r²SCAN gives Pd2AuBi in P4/mmm a Fermi-level DOS including spin-orbit effects of 0.55 per eV per atom.
r²SCAN+rVV10 gives MgTi<sub>4</sub>Te<sub>8</sub> in #166 a Fermi-level DOS including spin-orbit effects of 0.53 per eV per atom.
r²SCAN gives Nb<sub>3</sub>W<sub>2</sub>Mo<sub>3</sub> in #71 a Fermi-level DOS including spin-orbit effects of 0.44 per eV per atom.
r²SCAN predicts that Ta<sub>6</sub>Mo<sub>5</sub>Co in #71 has a Fermi-level DOS including spin-orbit effects of 0.56 per eV per atom.